{"formula": "gas-phase reaction SiBr2 → SiBr + Br", "xc": "r2SCAN+rVV10//PBE0-D3(BJ)", "reaction enthalpy at 298 K [kJ/mol]": 363.5}